Simulation summary

MgTiIrGa [F-43m], electrons in the conduction band
functional: r2SCAN + spin-orbit coupling
remark: The undoped crystal's own electrons and holes change the coefficient by 10 μV/K or more up to 10¹⁹ per cm³ at 900 K, and the second set's often at heavier doping and lower temperature too. Those values hang on the gap, and on giving electrons and holes the same relaxation time. HSE06 gives these bands a gap of 1.49 eV
Seebeck coefficient at 300 K (doping 1e+18 per cm³): -741 μV/K
Seebeck coefficient at 300 K (doping 1e+19 per cm³): -543 μV/K
Seebeck coefficient at 300 K (doping 1e+20 per cm³): -350 μV/K
Seebeck coefficient at 300 K (doping 1e+21 per cm³): -181 μV/K

olivine-type Ca₂SnS₄, electrons in the conduction band
functional: HSE06 + spin-orbit coupling
Seebeck coefficient at 300 K (doping 1e+18 per cm³): -572 μV/K
Seebeck coefficient at 300 K (doping 1e+19 per cm³): -376 μV/K
Seebeck coefficient at 300 K (doping 1e+20 per cm³): -189 μV/K
Seebeck coefficient at 300 K (doping 1e+21 per cm³): -41 μV/K

BaTa₂O₃(PO₄)₂ [R-3m], electrons in the conduction band
functional: r2SCAN + spin-orbit coupling
Seebeck coefficient at 300 K (doping 1e+18 per cm³): -516 μV/K
Seebeck coefficient at 300 K (doping 1e+19 per cm³): -319 μV/K
Seebeck coefficient at 300 K (doping 1e+20 per cm³): -134 μV/K
Seebeck coefficient at 300 K (doping 1e+21 per cm³): -83 μV/K

orthorhombic cesium lead tribromide, electrons in the conduction band
functional: HSE06 + spin-orbit coupling
Seebeck coefficient at 300 K (doping 1e+18 per cm³): -552 μV/K
Seebeck coefficient at 300 K (doping 1e+19 per cm³): -355 μV/K
Seebeck coefficient at 300 K (doping 1e+20 per cm³): -164 μV/K
Seebeck coefficient at 300 K (doping 1e+21 per cm³): -29 μV/K